DFT results

We ran PET-OMAD-S (machine-learned potential) on a neutral Ga-on-Pd antisite (site 5 of 5) in VPd14Ga (P4/mmm) (32-atom cell, from the pure elements) and found that its energy of formation is -1.6 eV. When a neutral W-on-Mn antisite in WMn2 (Fd-3m) (24-atom cell, W-rich) is calculated with DFT (PBEsol), the energy of formation is 1.1 eV. When a $\mathrm{Al_{i}}$[0] center in NiAg$_2$Al$_3$ (P$\bar{6}$m2) (24-atom cell, μ$_i$ = μ$_i$(pure element)) is calculated with PET-OMat-S (machine-learned potential), the energy of formation is 1.0 eV. When a $\mathrm{v_{Ni}}$[0] center in NiAu$_2$In (P4/mmm) (32-atom cell, μ$_i$ = μ$_i$(pure element)) is calculated with r²SCAN+rVV10, the energy of formation is 0.0 eV. When a $\mathrm{Cd_{Sn}}$[0] center (site 3 of 3) in Cd$_2$Sn$_3$ZnO$_6$ (Cm) (24-atom cell, μ$_i$ = μ$_i$(pure element)) is calculated with HSE06+D3(BJ) (remark: doubtful: it includes the strain energy of another functional's geometry), the energy of formation is 2.3 eV. We ran rev-vdW-DF2 on a $\mathrm{Mo_{S}}$[0] center (site 2 of 4) in ZrTaMo$_2$S$_8$ (P$\bar{6}$m2) (36-atom cell, μ$_i$ = μ$_i$(pure element)) and found that its energy of formation is 3.7 eV. When a $\mathrm{Ge_{Si}}$[0] center (site 3 of 8) in GeSi$_8$C (Cm) (60-atom cell, μ$_i$ = μ$_i$(pure element)) is calculated with HSE06 hybrid DFT (remark: doubtful: it includes the strain energy of another functional's geometry), the energy of formation is 0.1 eV. When a $\mathrm{v_{Ta}}$[0] center in a sheet of PtTa$_2$Se$_6$ (27-atom cell, μ$_i$ = μ$_i$(pure element)) is calculated with BEEF-vdW (remark: doubtful: it includes the strain energy of another functional's geometry), the energy of formation is 4.6 eV. When a $\mathrm{v_{Se}}$[0] center (site 1 of 2) in Ga$_2$SSe$_2$ (Cc) (30-atom cell, μ$_i$ = μ$_i$(pure element)) is calculated with optB88-vdW (remark: doubtful: it includes the strain energy of another functional's geometry), the energy of formation is 2.4 eV. When a $\mathrm{v_{In}}$[0] center in ScTi$_2$InC (P4/mmm) (30-atom cell, μ$_i$ = μ$_i$(pure element)) is calculated with HSE06 hybrid DFT (remark: doubtful: it includes the strain energy of another functional's geometry), the energy of formation is 4.1 eV. We ran r²SCAN+D3(BJ) on a neutral Sn-on-Pt antisite (next to 6 Se) in SnPt2S2Se4 (Cm) (36-atom cell, from the pure elements) and found that its energy of formation is 0.0 eV. When a neutral In-on-As antisite (site 1 of 5) in In4Al2As5Sb (P3m1) (36-atom cell, from the pure elements) is calculated with DFT (PBEsol), the energy of formation is 2.4 eV. When a neutral Pb-on-In antisite in a sheet of In2PbF4 (28-atom cell, from the pure elements) is calculated with DFT-LDA (remark: doubtful: it includes the strain energy of another functional's geometry), the energy of formation is 1.6 eV. We ran r²SCAN+D3(BJ)-ATM on a $\mathrm{O_{i}}$[0] center in ordered CdS$_{0.5}$Se$_{0.5}$ (R3m) (48-atom cell, μ$_i$ = μ$_i$(pure element)) and found that its energy of formation is 0.0 eV. We ran r2SCAN meta-GGA on a neutral Sn interstitial in Zn2SnSe4 (P-42m) (28-atom cell, from the pure elements) and found that its energy of formation is 2.4 eV. When a $\mathrm{v_{La}}$[0] center (14-fold site) in La$_5$Pd$_2$Au (I4/mcm) (32-atom cell, μ$_i$ = μ$_i$(pure element)) is calculated with r²SCAN+SOC (remark: doubtful: it includes the strain energy of another functional's geometry), the energy of formation is 1.0 eV.